Calculated properties

vdW-DF-cx predicts that CdNSe2S in P-1 (remark: doubtful: it includes the strain energy of another functional's geometry) has a formation energy referenced to the R-3 phases of CdNSe3 and CdNS3 of -7.591 meV atom⁻¹.